Computed values

* YInGaAlN4 (Cm): GGA-PBE average electron effective mass 0.19 m_0
* r-BN (R3m), sheet, 2 layers: LDA (VWN) average electron effective mass 0.50 m_0